| Compound | Space group | Method | Result |
|---|---|---|---|
| TiNi₂Rh | P4/mmm | r2SCAN meta-GGA | interband ε2 at 3 eV 25; interband ε2 at 5 eV 7.6 |
| YbYAgS₃ | C2/m | r2SCAN meta-GGA | interband ε2 at 3 eV 2.7; interband ε2 at 5 eV 6.4 |
| ScZnSi | Pnma | r2SCAN meta-GGA | interband ε2 at 0.5 eV 61; interband ε2 at 0.75 eV 31; interband ε2 at 1 eV 22; interband ε2 at 1.25 eV 21; interband ε2 at 1.5 eV 25; interband ε2 at 2 eV 18 |
| MgAg₂ZnIn | P3m1 | r2SCAN meta-GGA | interband ε2 at 0.5 eV 21; interband ε2 at 0.75 eV 11; interband ε2 at 1 eV 11; interband ε2 at 1.25 eV 9.3; interband ε2 at 1.5 eV 8.4; interband ε2 at 2 eV 31 |